Computed values

Formula  Space group  System  expt.  Method  Result
rhombohedral aluminum oxide  R3m, no. 160  (11-20) face, 4.5 Å film  Al2O3 (amorphous): electron affinity 3 eV  AM05  conduction band minimum below the vacuum level 3.54 eV
orthorhombic MoTaN2  Pmm2, no. 25  -  -  PBE  lattice constant a 2.872 Å; b lattice parameter 2.914 Å; lattice constant c 5.043 Å
trigonal ZnCdMgO3  P-3m1, no. 164  neutral v_O defect (next to 6 Mg), 48-atom cell, from the pure elements  -  PBE  E_f 5.65 eV
wurtzite boron phosphide  P63mc, no. 186  (10-10) face, 8.3 Å film  -  PBE+D3(BJ)  conduction band minimum below the vacuum level 4.44 eV
MnP-type zirconium monotelluride  Pnma, no. 62  (100) face, 7.4 Å film  -  PBE  density of states within about 0.2 eV of the Fermi energy 0.671 states/eV per atom
MnP-type palladium monogermanide  -  (010) face, 8.9 Å film  -  r2SCAN  electron work function 4.65 eV
orthorhombic PdPtGeSi  Pmc21, no. 26  (110) face, 9.3 Å film  -  vdW-DF-C09  theoretical electronic band gap 0.00 eV
α-Ti  P63/mmc  neutral H interstitial, under +2.4% of biaxial strain in the (0001) plane, 36-atom cell  -  PBE  displacement d_max of the most displaced host atom 0.048 Å
ZrC  P63/mmc  -  ZrC (rock salt, Fm-3m): bulk modulus 223 GPa (single crystal, from measured single-crystal elastic constants)  MACE-MPA-0 (machine-learned potential)  incompressibility 229 GPa
rhombohedral ZnHgSSe  R3m, no. 160  -  -  Stillinger-Weber (force field)  incompressibility 71 GPa
orthorhombic Zn2CdSe3  Imm2, no. 44  (010) face, 18.7 Å film  -  Stillinger-Weber (force field)  specific surface energy 0.91 J m-2
Ga3Ge2  R-3m  (10-11) surface, 5.3 Å film  -  PBE  specific surface energy 0.31 J m-2